DFT results

We ran r2SCAN+rVV10 on ScIn4Cl7 (space group C2/m) and found that its distance to the next valence band is 0.68 eV.

When Sr2MnHfO6 (space group C2/m) is calculated with r2SCAN+U, the electrons per atom (filled shells, Mn 3d) is 4.8, the band centre from the valence band top (filled shells, Mn 3d) is -3.86 eV, the electrons per atom (filled shells, Hf 5d) is 1.8, the band centre from the valence band top (filled shells, Hf 5d) is -3.14 eV, the electrons per atom (filled shells, O 2p) is 5.1 and the band centre from the valence band top (filled shells, O 2p) is -2.13 eV.

We ran r2SCAN on Y6MnGe2S14 (space group P3) and found that its bulk modulus is 64 GPa.

We ran r2SCAN on ZrNbSi (space group P4/nmm) and found that its absorption of a small sphere in water (400 to 700 nm) is 12 μm²/μm³ and its absorption of a small sphere in water (700 to 1350 nm) is 5.0 μm²/μm³.

We ran r2SCAN+U on MgV2(PO4)2 (space group C2/c) and found that its field gradient Vzz (Mg) is 1.07 ×10²¹ V/m², its field gradient's asymmetry (Mg) is 0.51, its quadrupole coupling size (Mg) is 5.14 MHz and its highest NQR line (Mg) is 1.47 MHz.

We ran r2SCAN on Y3Ir2 (space group P-3m1) and found that its permittivity at 633 nm (ε1) is 7.9 and its permittivity at 633 nm (ε2) is 20.

When khibinskite (K2ZrSi2O7) is calculated with r2SCAN shifted to the HSE06 gap, the onset of direct absorption at 1 per μm is 6.73 eV, the theoretical onset above band gap is 0.27 eV, the onset of direct absorption at 10 per μm is 6.95 eV, the direct absorption at 589 nm is 0.00 per μm and the efficiency of an ideal solar cell 0.5 μm thick by direct absorption is 0.0 %.

We ran r2SCAN on CaAu3Sn (space group P4/nmm) and found that its states at Fermi level with spin-orbit coupling is 0.45 per eV per atom.

We ran r2SCAN on Ag2Ga3Al6 (space group R-3m) and found that its electrons per atom (filled shells, Al 3p) is 2.1 and its band centre from the Fermi level (filled shells, Al 3p) is -4.49 eV.

We ran r2SCAN on MgAu5Al (space group P4/mmm) and found that its states at Fermi level with spin-orbit coupling is 0.35 per eV per atom.

We ran r2SCAN+rVV10 on La4CSe2S (space group P2/m) and found that its interband ε2 (3 eV) is 3.2 and its interband ε2 (5 eV) is 6.8.

When PrYbSe3 (space group Cmcm) is calculated with r2SCAN+rVV10, the formation energy is -2.1 eV/atom.

We ran r2SCAN+U shifted to the HSE06 gap on CrPaF6 (space group I4/mmm) and found that its refractive index at long wavelengths is 1.46, its electronic permittivity is 2.13, its refractive index at 589 nm is 1.48, its birefringence at long wavelengths is 0.059, its birefringence at 589 nm is 0.076 and its Abbe number is 27.

When Zr5Cu4Zn (space group P4/mmm) is calculated with r2SCAN, the magnetisation is 0.19 T and the spin polarisation at Fermi level is -3 %.

When Ca2Rh3 (space group Cmce) is calculated with r2SCAN, the net magnetic moment is 0.0 μB/atom.

When Zr2Ni3Ge (space group P6_3/mmc) is calculated with r2SCAN, the field gradient Vzz (Zr) is -3.24 ×10²¹ V/m², the field gradient's asymmetry (Zr) is 0.00, the quadrupole coupling size (Zr) is 13.8 MHz, the highest NQR line (Zr) is 4.14 MHz, the field gradient Vzz (Ni) is 1.39 ×10²¹ V/m² and the field gradient's asymmetry (Ni) is 0.63.